Simulation summary

Crystal  Symmetry  Case  Functional  Remark  Result  experimental value
monoclinic HfO₂  P2₁/c, no. 14  Ta_Hf-Sn_Hf pair, net magnetization 0 μB (q = -1), 1 μB (q = -2), metastable geometry for q = -1  r²SCAN  this method missed its lab check  transition level above valence band (-1/-2) 4.23 eV; transition level below conduction band (-1/-2) 0.36 eV  -
diamond-cubic Ge  Fd3̄m, no. 227  P_Ge-As_Ge pair, net magnetization 1 μB (q = +1), 0 μB (q = 0), metastable geometry for q = 0  HSE  the pair isn't bound at some charges  transition level above valence band (+1/0) 0.43 eV; transition level below conduction band (+1/0) 0.36 eV  -
Al₇BN₈  Cm, no. 8  point defect Niᵢ, ordered phase of the alloy  r²SCAN with HSE06 band edges  a lower state may be missing; less sure for a partly filled d or f shell; the host's gap may be too narrow  transition level above valence band (+2/+1) 0.62 eV; transition level below conduction band (+2/+1) 4.46 eV; transition level above valence band (+1/0) 2.21 eV; transition level below conduction band (+1/0) 2.88 eV  -
zincblende GaP  F4̄3m, no. 216  point defect Cu_Ga, spin-polarized, total moment 2 μB at charge state 0 and 1 μB at charge state -1  DD-r²SCAN  -  transition level above valence band (0/-1) 0.40 eV; transition level below conduction band (0/-1) 1.95 eV  GaP (F-43m): defect level above the valence band 0.68 eV (for Cu, acceptor), defect level above the valence band 0.53 eV (for Cu, acceptor)
α-quartz GeO₂  P3₁21, no. 152  point defect Rh_Ge  DD-RSH-CAM  less sure for a partly filled d or f shell; the host's gap may be too wide  transition level above valence band (+1/0) 3.40 eV; transition level below conduction band (+1/0) 4.97 eV; transition level above valence band (0/-1) 4.88 eV; transition level below conduction band (0/-1) 3.49 eV; transition level above valence band (-1/-2) 7.47 eV; transition level below conduction band (-1/-2) 0.90 eV  -
α-Al2O3  R-3c  C on Al's site next to Cl on O's site, in its lowest form at each charge  DD-r²SCAN  not checked against measurements  transition level above valence band (+1/0) 6.01 eV; pressure coefficient of the transition level's height above the valence band (+1/0) 7 meV/GPa; pressure coefficient of the transition level's depth below the conduction band (+1/0) 43 meV/GPa  -
ordered Mg₀.₅Zn₀.₅Se  P4̄m2, no. 115  point defect Auᵢ, ordered phase of the alloy  DD-RSH-CAM  a lower state may be missing; spin-orbit coupling matters here, and is left out; less sure for a partly filled d or f shell; a charge may not be stable; this method missed its lab check  transition level above valence band (+1/0) 2.98 eV; transition level below conduction band (+1/0) 0.77 eV; transition level above valence band (0/-1) 3.05 eV; transition level below conduction band (0/-1) 0.71 eV  -
ordered Hf₀.₅Zr₀.₅O₂  P2₁, no. 4  point defect Rh_Hf, ordered phase of the alloy  HSE  less sure for a partly filled d or f shell; the host's gap may be too narrow  transition level above valence band (+2/+1) 0.46 eV; transition level below conduction band (+2/+1) 5.28 eV; transition level above valence band (+1/0) 1.14 eV; transition level below conduction band (+1/0) 4.60 eV; transition level above valence band (0/-1) 1.91 eV; transition level below conduction band (0/-1) 3.83 eV  -